At the HSE06 with spin-orbit coupling level, GaNaTe2 [I4/mcm] shows a difference between the direct and fundamental band gaps (HSE06+SOC) of 0.29 eV and an E_g(HSE06) − E_g(HSE06+SOC) of 0.10 eV.

At the HSE06 with spin-orbit coupling level, ordered CuIn0.5Al0.5Se0.5S1.5 [P1] shows a difference between the direct and fundamental band gaps (HSE06+SOC) of 0.00 eV and an E_g(HSE06) − E_g(HSE06+SOC) of 0.01 eV.